{"compound": "gas-phase ion-pair dissociation e⁻ + TaOBr → TaBr⁺ + O⁻ + e⁻", "method": "CCSD(T)//ωB97X-D3(BJ)", "remark": "not checked against measurements; a ground state's spin is unsure", "0 K thermochemical limit for the reaction [eV]": 13.99}
{"compound": "gas-phase dissociative ionization e⁻ + BH3(SMe2) → BH2(SMe2)⁺ + H + 2 e⁻", "method": "r²SCAN-D4//ωB97X-D3(BJ)", "remark": "not checked against measurements", "0 K thermochemical limit for the reaction [eV]": 9.87}
{"compound": "the gas-phase ion-pair formation e⁻ + SnMe3(vinyl) → SnMe2(vinyl)⁺ + CH3⁻ + e⁻", "method": "CCSD(T)//ωB97X-D3(BJ)", "remark": "not checked against measurements", "0 K thermochemical limit for the reaction [eV]": 9.25}
{"compound": "the gas-phase ion-pair formation e⁻ + Rh(NH2) → Rh⁺ + NH2⁻ + e⁻", "method": "r²SCAN-D4//ωB97X-D3(BJ)", "remark": "not checked against measurements; an atom's spin-orbit lowering may be too small", "0 K thermochemical limit for the reaction [eV]": 9.75}
{"compound": "the gas-phase dissociative ionization e⁻ + LaCl3(PH3) → LaCl3 + PH3⁺ + 2 e⁻", "method": "CCSD(T)//ωB97X-D3(BJ)", "remark": "not checked against measurements", "0 K thermochemical limit for the reaction [eV]": 10.47}
{"compound": "the gas-phase dissociative ionization e⁻ + SiCl3(OH) → SiCl3⁺ + OH + 2 e⁻", "method": "B2GP-PLYP-D3(BJ)//ωB97X-D3(BJ)", "remark": "not checked against measurements", "0 K thermochemical limit for the reaction [eV]": 13.30}
{"compound": "gas-phase dissociative ionization e⁻ + Se(OMe)2 → Se(OMe)⁺ + OCH3 + 2 e⁻", "method": "PBE0-D3(BJ)//ωB97X-D3(BJ)", "remark": "not checked against measurements", "0 K thermochemical limit for the reaction [eV]": 10.96}
{"compound": "gas-phase dissociative electron attachment e⁻ + In(CH2SiMe3)Cl2 → In(CH2SiMe3)Cl + Cl⁻", "method": "ωB97M-V//ωB97X-D3(BJ)", "remark": "not checked against measurements", "0 K thermochemical limit for the reaction [eV]": 0.37}